First-principles data

[DFT (r2SCAN)] TaCs2OI4Br (I4mm, #107): cell volume per atom = 42 A^3/atom